DFT results

- Ho4AsS3 (Pm-3m, No. 221): r2SCAN modulus of rigidity (G) 58 GPa, modulus of elasticity 147 GPa
- ordered In0.125Ga0.875Sb (F-43m, No. 216): r²SCAN+rVV10 modulus of rigidity (G) 32 GPa, modulus of elasticity 81 GPa
- Pd3Pb (Pm-3m, No. 221): r2SCAN modulus of rigidity (G) 50 GPa, modulus of elasticity 134 GPa
- Ba3ZnTa2O9 (P-3m1): r²SCAN+rVV10 modulus of rigidity (G) 78 GPa, modulus of elasticity 201 GPa